Compound, Space group, measured, Functional, Remark, Result
Ge3Te4, R-3m, -, HSE06+D3, "without scattering by electrons; metallic, and in good metals electrons carry most of the heat; the lattice part leaves out scattering by electrons, so may be too high", r²SCAN Wiedemann-Franz electronic thermal conductivity κ_el at 300 K 10.00 W/m-K; BTE-calculated a-axis lattice thermal conductivity κ_L at T = 300 K at the HSE06 level 3.30 W/m-K; BTE-calculated LTC along the b axis at 300 K using HSE06 3.30 W/m-K; phonon thermal conductivity along c at 300 K from Boltzmann transport calculations with the HSE06 hybrid functional 1.37 W/m-K; lattice thermal conductivity along the most conductive direction at 300 K from the Boltzmann transport equation with HSE06 3.30 W/m-K; Tr(κ_L)/3 of the isotope-pure crystal at 300 K from the phonon Boltzmann equation with HSE06 2.70 W/m-K
Ho3InN, Pm-3m, -, r²SCAN, -, "r2SCAN electron-phonon resistivity at 300 K in the lowest-resistivity direction, including any SOC correction 24.15 μΩ-cm"
Ca2FeSbO6, P21/m, -, r²SCAN, -, shear modulus 87 GPa; modulus of elasticity in tension 221 GPa
Cu3Al3SiSe8, P-4, -, HSE06, -, magnetization M 0.00 μB/atom
FeLaO6SnSr, Pc, -, r2SCAN+U, without scattering by spins, "κ_L along a at 300 K (BTE, r2SCAN+U) 4.24 W/m-K; r2SCAN+U phonon thermal conductivity in the b direction at 300 K from the Boltzmann transport equation 3.82 W/m-K; lattice thermal conductivity along the c axis at 300 K (BTE, r2SCAN+U) 4.35 W/m-K; largest principal value of the r2SCAN+U BTE lattice thermal conductivity tensor at 300 K 4.38 W/m-K; average lattice thermal conductivity of the isotopically pure crystal at 300 K (BTE, r2SCAN+U) 4.15 W/m-K"
F6MoY (02-21) surface, R-3, -, r²SCAN, may be polar, surface energy 0.87 J/m2
tetragonal Pt2Si, -, -, PBEsol, -, shear modulus 76 GPa; modulus of elasticity in tension 205 GPa
Li2NiO8W2, P-1, -, r2SCAN+U, -, formation enthalpy -2.18 eV per atom
CaGd4N4O, I4/m, -, r²SCAN, -, magnetization M 2.80 μB/atom
CaFeLaMoO6, Pc, -, "r2SCAN+U, with HSE06's ε∞", -, static relative permittivity 30.8
In5O12Y3, Ia-3d, -, r²SCAN, -, formation enthalpy -2.50 eV per atom
AlHf4P, I422, -, r²SCAN, -, formation enthalpy -0.76 eV per atom
S4Sc2Sr, Pnma, -, "AMSET without the carriers' screening of phonons (r2SCAN's bands fitted to HSE06's, with spin-orbit coupling)", -, hole mobility at 300 K (AMSET) 32 cm²/Vs; AMSET power factor S²σ at optimal hole doping at 300 K 2.2 μW/(cm K²); thermoelectric power from AMSET for 10¹⁹ holes/cm³ at 300 K 244 uV/K; p-type zT_max at 300 K for an assumed κ_lat 0.06; AMSET hole mobility along the second-best axis at 300 K 17 cm²/Vs; Fröhlich scattering rate for holes in the pristine material at 300 K 72.8 per ps
As4K2SiZn3, C222, -, r²SCAN, -, "κ_L along the highest-κ direction at 300 K (r2SCAN, BTE) 1.78 W/m-K; r2SCAN isotope effect P = (κ_pure − κ_nat)/κ_nat on the lattice thermal conductivity at 300 K 0.9 %"
Br2ClHg3Sb, Pm, -, "r2SCAN+rVV10, without spin-orbit coupling", -, effective mass of electrons 0.16 m_0
BaO9Ti4, Pmmn, "thermal conductivity 0.02 W/(cm K) (ceramic, 298 K)", r²SCAN, -, "lattice thermal conductivity along the a axis at 300 K from the Boltzmann transport equation with r2SCAN 3.53 W/m-K; r2SCAN lattice thermal conductivity κ_L in the b direction at 300 K from the phonon Boltzmann equation 1.62 W/m-K; κ_L along c at 300 K (r2SCAN-BTE) 1.93 W/m-K; r2SCAN BTE mean free path Λ_50 at 50% thermal conductivity accumulation at 300 K 2.2 nm; mean κ_lat at 300 K with no phonon–isotope scattering (r2SCAN phonon BTE) 2.37 W/m-K; τ_4ph⁻¹/τ_tot⁻¹ for heat-carrying modes (r2SCAN-BTE, T = 300 K) 11.1 %"
K2Ta4O11, R-3c, -, r2SCANh, without LO-TO splitting, top zone-centre optical mode 915 cm-1
SrC2O2N2, R3c, -, r²SCAN, -, mass density 3.32 g/cm³; energy above the convex hull of competing phases -4 meV/atom; cohesive energy per atom 5.98 eV per atom
Fe13Si3, Pm-3m, -, r²SCAN, -, "maximum on-site magnetic moment 2.85 Bohr magnetons; μ_0M 2.00 T; magnitude of the spin polarization at the Fermi level 51 %; lowest energy among non-FM spin configurations, referenced to FM 95 meV per magnetic atom"
SiTe2, P-3m1, -, "r2SCAN, from the Fermi surface", -, mean plasma energy ħω_p from r²SCAN 3.76 eV
omega-Al7Cu2Ru (111) surface, -, -, r²SCAN, -, work function φ 4.37 eV
Er2NiS, Cmcm, -, isotropic Eliashberg theory in r2SCAN, -, r2SCAN superconducting transition temperature from isotropic Eliashberg theory including any spin-orbit correction 1.5 K
GaMnNi3, C2/c, -, "Meep, on r2SCAN", -, extinction ratio of the wire grid at 248 nm 24.7 dB; transmission of the wire grid at 248 nm 45 %
LiO3Ru, R3c, -, r²SCAN, -, formation enthalpy -1.47 eV per atom